Computed values

In3AlGa2Se3Te3, sheet; AM05 (remark: doubtful: it includes the strain energy of another functional's geometry); ΔE$_{mix}$ vs. isostructural 2D InGaSeTe and 2D InAlSeTe -2.334 meV per atom
In3Al2GaSe3Te3, sheet; PET-OMat-S (machine-learned potential) (remark: doubtful: the cell and its end members may not have kept one structure); ΔE$_{mix}$ vs. isostructural 2D InGaSeTe and 2D InAlSeTe -5.779 meV per atom